crystal & case & functional & remark & result \\
\hline
monoclinic HfO$_{2}$(001) slab supported on non-crystalline SiO$_{2}$ & O atom (bonded to 2 Si at 1.75 Å and 1 Hf at 2.19 Å; 4.4 Å from the defect's centre; 0.3 Å into the amorphous SiO2 from the interface) at an O vacancy (charge +2; 1.9 Å into the amorphous SiO2 from the interface) in a stack & r2SCAN ΔSCF on HSE06 geometries & atoms' shifts narrowly missed their lab check; one small model of the interface; includes a wider rearrangement of the stack; includes this model's interface dipole & O 1s binding energy shift with respect to the average peak position within the monoclinic HfO$_{2}$ without the defect 3.15 eV \\
hydroxylated wurtzite ZnO(0001) (5.6 bridging OH/nm²) & Si atom (bonded to 3 H and Si) of intact adsorbed Si2H6, coverage = 0.92/nm2 & PBEsol ΔSCF on r2SCAN+rVV10 geometries & not checked against measurements; the slab has an unscreened polarization field; at best metastable, as a reacted form is lower; a bond of the surface opens & Si 2p3/2 core-level shift with respect to Si bound to 3 H and another Si in gaseous Si$_{2}$H$_{6}$ -3.37 eV \\
aqueous [CeF3(OH)(H2O)3] & pentagonal bipyramidal, singlet & ωB97M-V/SMD//B3LYP-D4 with no outer waters & - & Ce charge in Knizia's intrinsic atomic orbital scheme 1.36 e; IAO charge per coordinated F (avg.) -0.51 e; hydroxide ligand IAO charge -0.34 e; IAO charge per coordinated H2O (avg.) 0.17 e; IAO charge on the most positive H 0.430 e \\
Ta_3/β-Si$_{3}$N$_{4}$(0001) (bare surface) & - & r2SCAN+rVV10 & the surface is metastable, as it has a lower form; this method missed its lab check; reactions weren't searched for, so a lower one may exist & ΔE (surface-bond-breaking vs lowest-energy intact configuration) -0.28 eV \\
freestanding (010)-oriented Hf$_{0.5}$Zr$_{0.5}$O$_{2}$ thin film 6 cation layers thick, cut from the ferroelectric orthorhombic Pca2_1 phase & polar c axis, layer-by-layer Hf/Zr ordering, no adsorbates & r2SCAN on r2SCAN+rVV10 geometries & not checked against measurements; it may have no barrier to the lower form; only metastable & E$_{surf}$ (mean of both faces) 1.96 J m-2; E − E(bulk monoclinic P21/c) 596.6 meV per cation; vacuum-level difference ΔE$_{vac}$ between the two sides (absolute value) 0.00 eV \\
a single Hf adatom at a close-packed step of Nb(110) & - & r2SCAN+rVV10 & this method missed its lab check on metal adatoms; the slab's magnetism may be an artefact & adsorption energy of the adatom attached to the step from the lower terrace, free-atom reference (negative = bound) -6.662 eV \\
β-PbF2(111) & reaction PbH* + F* + SiH4(g) → PbH2* + SiH3F(g) at a top Pb atom (originally bonded to 7 F), 1.35 nm² cell & r2SCAN+rVV10 & not checked against measurements; a state may be metastable; may include a rearrangement of the surface & ligand-uptake reaction energy 0.41 eV \\
dissociation of adsorbed AlH$_{3}$(N(CH$_{3}$)$_{3}$) into adsorbed AlH$_{3}$ and adsorbed N(CH$_{3}$)$_{3}$ on Al-terminated NiAl(100) & - & harmonic transition-state theory on optB88-vdW//rev-vdW-DF2 & the same calculation in rev-vdW-DF2 missed its lab check on barriers & log10(k$_{f}$/s⁻¹) at 200 °C 4.1; log10(k$_{f}$/s⁻¹) at 300 °C 5.9; log10(k$_{f}$/s⁻¹) at 400 °C 7.1; log10 of the reverse rate constant in s⁻¹ at 300 °C, per site at unit coverages 6.9; log10 of the reactive sticking coefficient at 300 °C 0.0 \\